Task: estimate the r2SCAN result for monoclinic SrAu3In6 in P21/m.
Answer: main component Vzz of the EFG tensor at Sr 4.64 ×10²¹ V/m², strontium electric field gradient (EFG) asymmetry parameter 0.41, Sr quadrupolar coupling magnitude 34.2 MHz and highest NQR transition frequency for Sr 5.63 MHz

Task: estimate the r2SCAN result for cubic Cr3AlC in Pm-3m.
Answer: main component Vzz of the EFG tensor at Cr -6.64 ×10²¹ V/m², chromium electric field gradient (EFG) asymmetry parameter 0.00, Cr quadrupolar coupling magnitude 24.1 MHz, highest NQR transition frequency for Cr 12.0 MHz, main component Vzz of the EFG tensor at Al 0.00 ×10²¹ V/m² and main component Vzz of the EFG tensor at C 0.00 ×10²¹ V/m²